DFT results

With PBEsol on r2SCAN geometries, we obtain for Rh_{Al} in vanadium aluminum carbide (P63/mmc) (remark: not checked against measurements) a defect formation energy of dissolved Rh, chemical potentials fixed by bulk Rh and bulk Al of 0.16 eV.
With HSE06 + one-dimensional multiphonon theory, we obtain for Ca on Ga's site next to a vacancy of O in beta-Ga2O3 (C2/m) (on the Ga site with 6 O neighbours at a mean 2.00 Å and the O site with 3 Ga neighbours at a mean 1.87 Å, net spin 1 μB at charge 0 and 0 μB at charge -1, in a metastable form at charge 0) (remark: one charge is never the lowest (negative U); such values missed their lab check badly, and real capture can be far faster) a direct NMP electron capture cross section, 300 K, charge state 0 of 4.3e-14 cm², a direct NMP electron capture cross section, 150 K, charge state 0 of 3.8e-14 cm², a direct NMP electron capture cross section, 450 K, charge state 0 of 4.6e-14 cm², a nonradiative electron capture coefficient at 300 K, direct multiphonon emission, for a center initially in charge state 0 of 9.7e-07 cm³/s and an apparent activation energy for thermally activated electron capture, from σn(T) near 300 K, capture at charge 0 of 0.01 eV.
With r2SCAN+rVV10, we obtain for an F atom (in F4S, which has no bond to the surface; bonded to S; accepting an H bond from N; one of 2 alike) of reacted SF6 (split into F4S (with no bond to the surface) and 2 × F (on Ti)) on TiN(111) with a complete NH monolayer at the would-be N positions (at a coverage of 1.08/nm²) (remark: an idealized termination; other products may be lower) an internuclear distance of the fluorine-sulfur bond of 1.78 angstrom, a H···A distance as acceptor A in N–H···A of 1.97 angstrom and a height relative to the topmost heavy atom of the surface before adsorption of 2.7 angstrom.
With RPBE on rescaled r2SCAN geometries, we obtain for a free-standing 1.13 nm thick (11-20) film of MoP (P-6m2) (7 atomic layers, with 5.6 F atoms/nm² adsorbed in an ordered layer on the top face) (remark: functionals differ widely on its moments) a maximum atomic magnetic moment of 0.00 Bohr magnetons.